Simulation summary

crystal  symmetry  theory  orbital moment of Cr for c-axis magnetisation [Bohr magnetons]  orbital moment of Br for c-axis magnetisation [Bohr magnetons]  m_orb(Cr) for M ∥ a [Bohr magnetons]  m_orb(Br) for M ∥ a [Bohr magnetons]
Br4 Cr1 K2  P4/mmm, No. 123  r2SCAN with spin–orbit coupling  0.004  0.002  0.003  0.001